Computed values

| Formula | Space group | System | expt. | Method | Remark | Result |
|---|---|---|---|---|---|---|
| hcp iron | P6₃/mmc | - | Fe (α, Im-3m): density 7.87 g/cm³ | DFT-LDA | - | cell parameter a 2.405 Å; c-axis lattice parameter 3.804 Å; calculated density 9.729 g/cm3; mean distance to the closest neighbouring atom 2.355 Å; smallest interatomic separation 2.355 Å |
| ordered CdS₀.₇₅Te₀.₂₅ | R3̄m | Al_Cd (next to 6 S), 1 in 16 | - | r2SCAN meta-GGA | - | cell parameter a 3.961 Å; c-axis lattice parameter 38.95 Å; mean distance between the dopant and its 6 nearest neighbours 2.535 Å; change in average atomic volume -0.325 % |
| ZnGeSb₂ | P4̄m2 | 2D slab, 2 layers | - | rev-vdW-DF2 | - | work function φ 4.63 eV |
| boron nitride (BN) | P6̄m2 | 2D slab, 4 layers | - | r²SCAN+rVV10 | - | cleavage energy E_cl 0.41 J m-2 |
| FeCo3 | - | (001) film, about 8 Å thick ({111} on the underlying cubic axes), with Cu for the outermost Fe | - | vdW-DF-cx | - | near-Fermi-level density of states (DOS, window half-width ≈ 0.2 eV) 1.129 states/eV per atom; spin polarization near E_F -69.72 %; largest on-site spin moment 1.665 Bohr magnetons |
| aluminum chloride (AlCl₃) | C2/m | 2D slab, 2 layers | - | r²SCAN+D3(BJ) | - | m_h* (harmonic average over directions) 1.827 m0 |
| ordered Hf₀.₄Zr₀.₆S₂ | - | Cl_S (site 2 of 5) in a sheet, 1 in 20 | - | r²SCAN+D3(BJ)-ATM | doubtful: it includes the strain energy of another functional's geometry | substitution energy E_sub -0.21 eV |
| BiAlS₃ | P3m1 | 2D slab, 3 layers | - | PBE+D4 | doubtful | VBM depth below vacuum 3.70 eV |
| B2 AlPd | Pm-3m | (110) surface, 4.3 Å film | - | PET-OMat-S (machine-learned potential) | - | surface energy 1.14 J m-2 |
| WIrO₄ | I4₁md | V_W⁰, 24-atom cell | - | r2SCAN meta-GGA | - | mean outward displacement of first-shell atoms from the defect site 0.209 Å; maximum host-atom displacement 0.379 Å |
| rock salt cesium hydride | - | - | band gap 4.4 eV (at zero pressure) | DFT (PBE) | - | computed electronic band gap 2.26 eV |
| MoGeSi | I4mm | (110) surface, 6.9 Å film | - | BLYP | - | near-Fermi-level density of states (DOS, window half-width ≈ 0.2 eV) 0.704 states/eV per atom |